DFT results

K2Se5 (space group C2/m)
functional: an independent-particle absorption spectrum (r2SCAN+rVV10, shifted to HSE06's gap)
static birefringence Δn (IPA): 0.553
spread in the absorption edge across light polarizations: 0.03 eV
n(0) (IPA): 3.00
independent-particle electronic dielectric constant: 9.00
theoretical maximum solar cell efficiency for a film 100 nm thick: 18.4 %
theoretical absorption onset relative to the band gap: 0.41 eV